DFT results

When MnCoIrGe in F-43m, no. 216 is calculated with r²SCAN (remark: metallic, and in good metals electrons carry most of the heat), the PBEsol Wiedemann-Franz electronic thermal conductivity κel at 300 K is 41 W/m·K, the Pugh's ratio B/G is 2.73, the longitudinal wave velocity is 5.15 km s⁻¹, the transverse sound velocity is 2.55 km s⁻¹, the mean acoustic wave velocity is 2.87 km s⁻¹, the Debye temp. is 363 K and the lower limit of lattice thermal conductivity is 1.0 W/m·K. We ran r2SCAN+rVV10 on K3BP2 in C2/c and found that its stiffness coefficient c11 is 38.1 GPa, its stiffness coefficient c12 is 13.0 GPa, its stiffness coefficient c13 is 18.4 GPa, its stiffness coefficient c22 is 33.8 GPa, its stiffness coefficient c23 is 14.7 GPa and its stiffness coefficient c33 is 36.3 GPa. When La₁₆Ni₈O₃₃ in I-4, no. 82 is calculated with r2SCAN+U, the fractional change in magnetic moment per fractional change in volume is 0.11 and the B is 130 GPa. When Y₃AlTe in C2/m, no. 12 is calculated with r2SCAN+rVV10, the Vzz at the Al nucleus is 1.22 ×10²¹ V/m², the aluminum electric field gradient (EFG) asymmetry parameter is 0.35, the modulus of the aluminum nuclear quadrupole coupling e²Qq/h is 4.32 MHz, the highest nuclear quadrupole resonance frequency of aluminum is 1.26 MHz, the Vzz at the Te nucleus is -4.33 ×10²¹ V/m² and the tellurium electric field gradient (EFG) asymmetry parameter is 0.49. We ran r²SCAN on Ba₂Pd₆ZnSn in C2/m, no. 12 and found that its perceptual lightness L* is 78, its CIE a* is -2, its b* coordinate in CIELAB colour space is -1 and its chroma (C*ab) is 2. When CsNaYCl5 in C2/c is calculated with r2SCAN+rVV10, the mean atomic volume is 32 Å^3/atom. When YSc₂Zr₃N₆ in C2/m, no. 12 is calculated with r²SCAN, the worst-axis resistivity scaling figure of merit ρ0 × λ is 12.4 ×10⁻¹⁶ Ω m². We ran r²SCAN on Sc₁₁Pd₄Au₉ in Cmmm, no. 65 and found that its Drude plasma frequency is 3.59 eV, its rms band velocity at the Fermi level is 3.92 ×10⁵ m/s, its bulk resistivity × electron mean free path is 16.6 ×10⁻¹⁶ Ω m², its minimum plasma frequency is 2.75 eV, its max. plasma freq. is 4.66 eV and its electrical resistivity times electron mean free path (ρ·λ) for transport along the best axis is 11.4 ×10⁻¹⁶ Ω m². When kesterite Ag₂ZnSiSe₄ is calculated with r²SCAN, the stiffness coefficient c11 is 77.4 GPa, the stiffness coefficient c12 is 50.8 GPa, the stiffness coefficient c13 is 49.5 GPa, the stiffness coefficient c33 is 64.9 GPa, the stiffness coefficient c44 is 17.5 GPa and the stiffness coefficient c66 is 25.0 GPa. We ran r²SCAN on SrNiAl3 in Pnma and found that its ε2 at 0.5 eV excluding the intraband (Drude) term is 58, its ε2 at 0.75 eV excluding the intraband (Drude) term is 50, its ε2 at 1 eV excluding the intraband (Drude) term is 35, its ε2 at 1.25 eV excluding the intraband (Drude) term is 23, its ε2 at 1.5 eV excluding the intraband (Drude) term is 20 and its ε2 at 2 eV excluding the intraband (Drude) term is 20. When Ag₉GaAl₂ in P4/mmm, no. 123 is calculated with r²SCAN, the shortest Ag–Ag distance is 2.85 Å, the shortest Ag–Al distance is 2.86 Å and the shortest Ag–Ga distance is 2.88 Å. When Na₄HgI₄ in I4/m, no. 87 is calculated with r2SCAN+rVV10, the ab-plane hole mass is 2.6 m0 and the mh* (∥ c) is 3.0 m0. When K₂PbUS₄ in P2/m, no. 10 is calculated with r2SCAN+rVV10, the mean atomic volume is 27 Å^3/atom. When Ta₃Nb₄ in I4/mmm, no. 139 is calculated with r²SCAN, the worst-axis resistivity scaling figure of merit ρ0 × λ is 5.18 ×10⁻¹⁶ Ω m². When C₇H₉CoNO₇ in P-1, no. 2 is calculated with r2SCAN+U+rVV10 shifted to the HSE06 gap, the n∞ is 1.74, the high-frequency dielectric constant is 3.02, the refractive index n (λ = 589 nm) is 1.77, the double refraction at long wavelengths is 0.224, the birefringence (λ = 589 nm) is 0.250 and the Abbe number Vd is 28. We ran r²SCAN on Ni₃Pd₂Cu in C2/m, no. 12 and found that its Vzz at the Cu nucleus is 1.80 ×10²¹ V/m², its copper electric field gradient (EFG) asymmetry parameter is 0.59, its modulus of the copper nuclear quadrupole coupling e²Qq/h is 9.58 MHz and its highest nuclear quadrupole resonance frequency of copper is 5.06 MHz. We ran r2SCAN+U on ZnMnO(PO₄) in C2/c, no. 15 and found that its band gap pressure coefficient is 44.7 meV/GPa, its calculated bandgap volume deformation potential αV is -6.30 eV, its calculated direct band gap deformation potential ∂Eg,dir/∂ln V is -6.30 eV, its fractional change in magnetic moment per fractional change in volume is 0.17 and its B is 141 GPa. We ran r²SCAN on RuRh₂Zn in P4/mmm, no. 123 and found that its R at λ = 450 nm is 72 %, its R at λ = 550 nm is 72 %, its R at λ = 633 nm is 70 % and its R at λ = 650 nm is 70 %. When NiRhBi₂ in P-3m1, no. 164 is calculated with r²SCAN, the hyperbolic spectral bandwidth Δ(ħω) is 0.00 eV and the mean interband ε″ (800–2500 nm) is 42. We ran r2SCAN+rVV10 on CrTa4Te4 in Pbam and found that its calculated band gap in the presence of spin-orbit coupling is 0.00 eV. We ran r²SCAN on Rh₆IrPd in C2/m, no. 12 and found that its DOS at the Fermi level is 1.19 per eV per atom. We ran r²SCAN on VIr2Pt in Ama2 and found that its G-modulus is 161 GPa, its elastic modulus (E) is 414 GPa, its negative ratio of transverse to axial strain is 0.29, its density is 18.7 g/cc, its B is 323 GPa and its AU is 0.15. When La₃Pd₂CuAl₃ in P-62m, no. 189 is calculated with r²SCAN, the perceptual lightness L* is 81, the CIE a* is -2, the b* coordinate in CIELAB colour space is 5 and the chroma (C*ab) is 5. When Nb₅VMo₆ in Immm, no. 71 is calculated with r²SCAN, the ε2 at 3 eV excluding the intraband (Drude) term is 20 and the ε2 at 5 eV excluding the intraband (Drude) term is 19. We ran r2SCAN+U on Sr₂CoGe₂O₇ in P-42₁m, no. 113 and found that its calculated min. direct gap is 2.69 eV. When C₁₅H₁₈N₂O₃ in P2₁, no. 4 is calculated with r2SCAN+rVV10, the mean atomic volume is 9 Å^3/atom. We ran r²SCAN on GaTa(PO4)2(SO4) in Cc and found that its average electron effective mass is 4.50 m0. When C26H20O4 in P-1 is calculated with HSE06, the calculated min. direct gap is 4.94 eV and the calculated band gap in the presence of spin-orbit coupling is 4.93 eV. When Lu₅Ir₃ in P6₃/mcm, no. 193 is calculated with r²SCAN, the perceptual lightness L* is 78, the CIE a* is 7, the b* coordinate in CIELAB colour space is 0.00 and the chroma (C*ab) is 7. When Cu₂MgSnS₄ in I-42m, no. 121 is calculated with r²SCAN, the stiffness coefficient c11 is 92.3 GPa, the stiffness coefficient c12 is 63.6 GPa, the stiffness coefficient c13 is 59.5 GPa, the stiffness coefficient c33 is 92.2 GPa, the stiffness coefficient c44 is 35.9 GPa and the stiffness coefficient c66 is 41.5 GPa. When Pd₂HfSb in P4/mmm, no. 123 is calculated with r²SCAN, the Pd-4d N(EF) per eV per Pd atom is 0.11, the Hf-5d N(EF) per eV per Hf atom is 0.44, the Sb-5s N(EF) per eV per Sb atom is 0.032 and the Sb-5p N(EF) per eV per Sb atom is 0.36. We ran r²SCAN on TaRhAu₂ in Pmma, no. 51 and found that its Ta-5d N(EF) per eV per Ta atom is 0.45, its Rh-4d N(EF) per eV per Rh atom is 0.23 and its Au-5d N(EF) per eV per Au atom is 0.059.